Simulation summary

ordered Ga0.125Al0.875N (space group #8), Bi-for-Ga substitution, alloy with an ordered atomic arrangement; DD-RSH-CAM; shortest Bi–N bond length, q = -1 2.22 Å; off-center displacement of Bi (charge state -1) 0.27 Å; shortest Bi–N bond length, q = -2 2.24 Å; off-center displacement of Bi (charge state -2) 0.38 Å